Simulation summary

Task: estimate the optB86b-vdW on r2SCAN geometries result for dissolved Na in TiRu (Pm-3m, No. 221) (element-rich limits at μ$_i$ = μ$_i$(pure element) or where a vacancy formation energy reaches zero, other compounds neglected) (remark: the same calculation in r2SCAN missed its lab check; may not be converged with the cell's size; this route is in doubt).
Answer: Ru-rich equilibrium activation enthalpy of diffusion via V_Ti, with its most stable site as the zero of energy 4.90 eV and equilibrium activation energy Q for diffusion via Ti vacancies in the Ti-rich limit, measured from its lowest-energy site 7.18 eV

Task: estimate the r2SCAN+rVV10 result for a Cl atom (bonded to Ti; one of 2 alike) of intact adsorbed TiCl4 on bare monoclinic HfO2(001) (coverage 0.95 per nm²) (remark: the surface is metastable, as it has a lower form; at best metastable, as a reacted form is lower).
Answer: r(Cl-Ti) 2.20 Å and height above the topmost non-hydrogen atom of the adsorbate-free surface 2.7 Å

Task: estimate the optB88-vdW//rev-vdW-DF2 result for the reaction Mo(C6H6)2* → Mo(cyclo[CCHCHCHCHCH])(C6H6)* + H* on Mo(321) precovered with 10.8 O per nm² (1.67 nm² cell) (remark: the same calculation in rev-vdW-DF2 missed its lab check on clean surfaces' barriers; any barrier to entering the layer is left out).
Answer: E$_{TS}$ − E(gas-phase reactant) -0.93 eV

Q: What does HISS give for Ag on Si's site in α-quartz SiO2 (P3221) (net spin 1 μB at charge -2 and 0 μB at charge -3, in a metastable form at charge -2) (remark: an unsure charge correction; one vibration describes it poorly; such barriers missed their lab check, and real ones can be far lower)?
A: The classical activation energy for electron capture at charge -2, from the CC diagram is 0.37 eV and the non-radiative electron-capture barrier by Marcus theory, starting from charge state -2 is 0.06 eV.

Task: estimate the LAK on r2SCAN geometries result for an O atom (bonded to 3 In; 3.79 Å from the defect) at interstitial H (charge +1; as a hydroxyl; nearest metals In at 2.6 Å, In at 2.7 Å, In at 2.7 Å, In at 2.8 Å and In at 2.8 Å) in amorphous InZnO_x (In/Zn = 5/1) (remark: such values missed their lab check; a learned potential made the glass).
Answer: C_Q (e²qQ/h) of ¹⁷O 5.35 MHz

Task: estimate the PBEsol result for a kink in the A step (close-packed, with a square microfacet) on the (111) surface of iridium (Ir) (Fm-3m, No. 225) (averaged over iridium atoms having 9 neighbors within a 3.25 Å radius, from high-index (9 7 13) without reconstruction, 6.8 Å between kinks, terraces of width 9.1 Å).
Answer: atomic shift from the bulk-truncated position perpendicular to the vicinal plane (positive toward the vacuum) -0.07 Å, average bond length change relative to bulk -1.1 % and centre of gravity of the occupied d states referenced to the Fermi energy -3.24 eV

Task: estimate the HSE06 on r2SCAN geometries result for a Ga atom (bonded to 4 O; 3.39 Å from the defect) at interstitial H (charge -1; as a hydroxyl; nearest metals Ga at 2.5 Å, In at 2.6 Å, In at 2.7 Å, In at 3.0 Å and In at 3.2 Å) in amorphous indium gallium zinc oxide with an atomic ratio of In:Ga:Zn = 2:3:1 (remark: such values missed their lab check; a learned potential made the glass; it may ionize in a larger cell; metals trap two of the electrons, and in HSE06 such forms are almost never as stable as charge +1).
Answer: ⁷¹Ga QCC (C_Q) -19.3 MHz

Q: What does PBEsol on r2SCAN geometries give for vanadium diffusion via vacancies in niobium disilicide (NbSi$_2$) (P6$_2$22, No. 180) (occupying the Nb lattice site, associated with a missing Nb atom) (remark: not checked against measurements; an upper bound; activation energies built on it missed their lab check)?
A: The migration energy along [001] is 4.96 eV, the upper bound on the barrier to 3D long-range migration, E$_m$ is 5.08 eV and the highest saddle-point energy for solute jumps, relative to the most stable solute–vacancy pair is 4.56 eV.

Q: What does r2SCAN+rVV10 give for a bilayer of MoSiGeN4 (N-Si-N-Mo-N-Ge-N from the bottom) on WSi2N4 sliding from AbBcBbA BaAcAaB to AbBcBbA CbBaBbC stacking (anion positions in capital letters, lowest plane first, strained to remove the lattice mismatch) (remark: not checked against measurements)?
A: The lattice constant is 2.917 Å, the ε$_{biax}$(WSi$_2$N$_4$ layer) is 0.76 %, the biaxial strain of the MoSiGeN4 (N-Si-N-Mo-N-Ge-N from the bottom) layer is -0.85 %, the absolute electrostatic potential step across an isolated MoSiGeN$_4$ layer on this lattice is 0.576 V, the change in the electrostatic potential step (top vacuum minus bottom vacuum) is 0.8 mV and the switchable 2D polarisation (half the magnitude of the change in vertical dipole per unit area) is 0.003 pC/m.

Task: estimate the HSE06 on r2SCAN geometries result for GaN (space group P63mc) doped with 2.7×10²¹ cm⁻³ Sb (6.25% of the N sublattice) (neutral dopants in a periodic supercell, undoped r2SCAN lattice parameters, without SOC) (remark: not checked against measurements; the valence band edge is ill-defined).
Answer: theoretical mean energy of the second-lowest Sb p level in the gap (above the valence band edge) 0.78 eV, theoretical bottom of the second-lowest Sb p level in the gap (above the valence band edge) 0.63 eV, theoretical top of the second-lowest Sb p level in the gap (above the valence band edge) 0.86 eV, filling of the second-lowest Sb p level in the gap 100 % and share on Sb of the second-lowest Sb p level in the gap 41 %

Task: estimate the DD-r2SCAN result for Si on Ga's site next to a vacancy of In in InGaZnO4 (P2/m) (with its cations ordered, on the In site with 6 O neighbours at a mean 2.19 Å, net spin 2 μB at charge 0 and 1 μB at charge -1) (remark: one charge is never the lowest (negative U); the same atoms are lower as another defect; such barriers missed their lab check, and real ones can be far lower).
Answer: non-radiative electron-capture barrier by Marcus theory, starting from charge state 0 0.27 eV and Marcus barrier for hole capture in charge state -1 0.04 eV

Q: What does HSE06 give for a pair made of a nitrogen dopant on an oxygen site and a fluorine dopant on an oxygen site in baddeleyite (zirconium(IV) oxide) (charge -1, spin 1/2, on the O site with 4 Zr at a mean 2.21 Å and the O site with 3 Zr at a mean 2.09 Å, about C1 symmetry, nucleus: Zr with 7 O at 2.08 to 2.26 Å, 3.24 Å from the atom with the most spin) (remark: hardly checked against measurements for such a metal; the orbital term is left out, and may be large; the isotropic part lacks core polarization)?
A: The axial hyperfine parameter b of ⁹¹Zr (defined by A∥ = a + 2b) is -7.09 MHz.

Q: What does r2SCAN on HSE06 geometries give for a pair made of a chlorine dopant on an oxygen site and a carbon dopant on an oxygen site in β-gallium sesquioxide (C2/m, No. 12) (charge 0, spin 1/2, on the O site with 3 Ga at a mean 1.91 Å and the O site with 4 Ga at a mean 2.01 Å, about Cs symmetry, nucleus: O with 4 Ga at 1.86 to 2.14 Å, 2.79 Å from the atom with the most spin, mean of 2 alike) (remark: this charge is never the stable one)?
A: The ¹⁷O nuclear quadrupole coupling e²Qq/h is -2.85 MHz and the atomic spin population (Voronoi partitioning) is 0.032 electrons.

Task: estimate the optB86b-vdW on r2SCAN geometries result for cadmium diffusion via vacancies in trinickel silicide (Ni$_3$Si) (Pm-3m, No. 221) (occupying the Ni lattice site, associated with a missing Ni atom) (remark: not checked against measurements; an upper bound; activation energies built on it missed their lab check).
Answer: activation energy for migration in three dimensions 1.16 eV and highest saddle-point energy for solute jumps, relative to the most stable solute–vacancy pair 0.29 eV

Task: estimate the DD-PBE0 on HSE06 geometries result for a pair made of hydrogen in an interstitial position and an aluminum dopant on a silicon site in zirconium(IV) silicate (ZrSiO$_4$) (I4$_1$/amd, No. 141) (charge -1, spin 1/2, about C1 symmetry, nucleus: H with 1 O at 0.98 Å and 1 Zr at 2.49 Å, part of the defect, 2.49 Å from the atom with the most spin) (remark: this charge is never the stable one).
Answer: ¹H isotropic hyperfine coupling constant 12.2 MHz, axial component b of the ¹H hyperfine tensor (with A∥ = a + 2b) 4.76 MHz and atomic spin population (Voronoi partitioning) 0.020 electrons

Task: estimate the RPBE result for Si diffusion in bulk hcp Ru (remark: the same calculation in r2SCAN missed its lab check).
Answer: diffusion activation energy Q, including any defect formation 4.01 eV